Q: What does GW (G₀W₀@r²SCAN) give for HP-Bi2O3 (space group P31c)?
A: The theoretical band gap is 2.45 eV.
As measured, Bi2O3 (P21/c) has a band gap of 2.8 eV (approximate).